DFT results

With r2SCAN meta-GGA, we obtain for the recoil ejection of SiI from the surface of Si(100)(2×1) with H–Si–Si–H dimers after replacement of H by I to a coverage of 6.8 × 10¹⁴ atoms/cm² (SiI recoiling as a unit along the outward normal, bound to the surface by 3 Si–Si bonds, its Si initially 2.45 Å below the uppermost atom, 1.18 nm² supercell at 0 K) (remark: Bader's method divides the host's own bonds unreliably) a pre-recoil Bader charge Q$_B$ of the Si that receives the kick of 0.45 e and a mean partial charge from Bader analysis on the silicon attached to it before momentum transfer of 0.15 e.